Calculated properties

Rb2KCrF6 (space group I4/m) by r²SCAN+U -> convex hull distance ΔE_hull 0.0 meV atom⁻¹, crystal density 3.73 g/cm3
ScTeS (space group Cmcm, No. 63) by PBEsol with spin–orbit coupling -> electrical resistivity at 300 K 23 micro-ohm cm
AgHg2GaS4 (space group I-42m, No. 121) by r²SCAN with spin–orbit coupling (remark: The undoped crystal's own electrons and holes change the coefficient by 10 μV/K or more up to 10¹⁸ per cm³ at 600 K and up to 10¹⁹ at 900 K, and the second set's often at heavier doping and lower temperature too. Those values, of which some even have their sign reversed, hang on the gap, and on giving electrons and holes the same relaxation time. r2SCAN usually makes a gap too narrow. HSE06 gives these bands a gap of 1.20 eV) -> intrinsic a-axis thermopower at room temperature -685 μV K⁻¹, intrinsic a-axis thermopower at 600 K -330 μV K⁻¹, intrinsic a-axis thermopower at 900 K -217 μV K⁻¹, undoped thermopower at room temperature with ∇T along c -671 μV K⁻¹, undoped thermopower at 600 K with ∇T along c -335 μV K⁻¹, undoped thermopower at 900 K with ∇T along c -224 μV K⁻¹
Cu3NbSe3S (space group R3m), electrons by r²SCAN with spin–orbit coupling -> 600 K Seebeck coefficient when doped to 1e+18 carriers per cubic centimeter -699 μV K⁻¹, 600 K Seebeck coefficient when doped to 1e+19 carriers per cubic centimeter -500 μV K⁻¹, 600 K Seebeck coefficient when doped to 1e+20 carriers per cubic centimeter -304 μV K⁻¹, 600 K Seebeck coefficient when doped to 1e+21 carriers per cubic centimeter -122 μV K⁻¹
cadmium diarsenide (space group P4_12_12, No. 92) by r²SCAN+rVV10 -> u_rms of Cd along c at 298 K 0.124 Å, √⟨u_⊥c²⟩ of Cd at 298 K 0.130 Å, u_rms of As along c at 298 K 0.112 Å, √⟨u_⊥c²⟩ of As at 298 K 0.107 Å
MnZrSe3 (space group C2/m, No. 12) by r2SCAN -> u_rms(Se) along a at 298 K 0.119 Å, r.m.s. amplitude of vibration of selenium parallel to the b axis at 298 K 0.111 Å, u_rms of Se along c at 298 K 0.116 Å
CuGa3P2Se2 (space group P-4m2, No. 115) by HSE06 with spin–orbit coupling -> intrinsic carrier concentration at 900 K 3.2e+15 cm^-3
BaGe(BO3)2 (space group R-3, No. 148), at 300 K by r2SCAN -> median group speed of heat-carrying modes in the direction of poorest heat conduction 2.0 km/s, τ_median of heat carriers along the axis of smallest κ 18 ps
Pb2YSbO6 (space group C2/c, No. 15) by r2SCAN -> u_rms(Sb) along a at 298 K 0.060 Å, r.m.s. amplitude of vibration of antimony parallel to the b axis at 298 K 0.059 Å, u_rms of Sb along c at 298 K 0.057 Å, u_rms(O) along a at 298 K 0.105 Å, r.m.s. amplitude of vibration of oxygen parallel to the b axis at 298 K 0.099 Å, u_rms of O along c at 298 K 0.100 Å
beryllium diphosphide (space group P2_1/c, No. 14), CB electrons by HSE06 with spin–orbit coupling -> 300 K Seebeck coefficient when doped to 1e+18 carriers per cubic centimeter -506 μV K⁻¹, 300 K Seebeck coefficient when doped to 1e+19 carriers per cubic centimeter -310 μV K⁻¹, 300 K Seebeck coefficient when doped to 1e+20 carriers per cubic centimeter -134 μV K⁻¹, 300 K Seebeck coefficient when doped to 1e+21 carriers per cubic centimeter -36 μV K⁻¹
potassium orthogermanate (space group P-1, No. 2), at 300 K by r2SCAN -> median phonon MFP for thermal transport 5.5 nm, median speed of heat-carrying phonons 2.3 km/s, κ-weighted median phonon relaxation time 2.4 ps
YZrF7 (space group P2_1, No. 4), CB electrons by HSE06 with spin–orbit coupling -> 300 K Seebeck coefficient when doped to 1e+18 carriers per cubic centimeter -674 μV K⁻¹, 300 K Seebeck coefficient when doped to 1e+19 carriers per cubic centimeter -476 μV K⁻¹, 300 K Seebeck coefficient when doped to 1e+20 carriers per cubic centimeter -281 μV K⁻¹, 300 K Seebeck coefficient when doped to 1e+21 carriers per cubic centimeter -106 μV K⁻¹